DFT results

Crystal & Space group & Functional & ΔH_mix relative to InGa3PSb3 (R3m) and InAl3PSb3 (R3m) [meV atom⁻¹] \\
\hline
InAlGa2PSb3 & Cm & DFT-HSE06 & 1.610 \\